Calculated properties

Calculations on orthorhombic AlCsTe2 (Immm, no. 71) (pressurized to 8 GPa) with HSE06 yield a volume per atom of 30.9 Å³/atom.

Calculations on tetragonal Cu2Y2S5 (P4_2/m, no. 84) with HSEsol yield a volume per atom of 19.5 Å³/atom.

Calculations on tetragonal Ti2SiGeO8 (I-4m2, no. 119) with SCAN+rVV10 yield a volume per atom of 10.0 Å³/atom.

With PBEsol, we obtain for tetragonal Pt8Hf (I4/mmm, no. 139) a volume per atom of 15.3 Å³/atom.